DFT results

## a-In–Ga–Zn–O with cation ratio In:Ga:Zn = 4:1:1, O atom (bonded to 4 In; to 3 In without the defect; 3.82 Å from the defect) at interstitial H (charge +1; as a hydroxyl; nearest metals Ga at 2.3 Å, Ga at 2.6 Å, In at 2.7 Å, Zn at 3.2 Å and In at 3.2 Å)
HSE06 on r²SCAN geometries results
remark: such values missed their lab check; a learned potential made the glass
C_Q (e²qQ/h) of ¹⁷O: 2.98 MHz

## Ni2Al3 (P-3m1), dissolved Ru, rich limits set by the pure elements or spontaneous vacancies, ignoring other compounds
r2SCAN results
remark: this method missed its lab check; this route is in doubt
equilibrium activation energy Q for diffusion via Ni vacancies in the Ni-rich limit, measured from its lowest-energy site: 4.61 eV
equilibrium Ea for Al-vacancy-assisted diffusion from the ground-state site, Ni-rich: 3.69 eV
equilibrium Ea for Ni-vacancy-assisted diffusion from the ground-state site, Al-rich: 3.01 eV
equilibrium activation energy Q for diffusion via Al vacancies in the Al-rich limit, measured from its lowest-energy site: 7.42 eV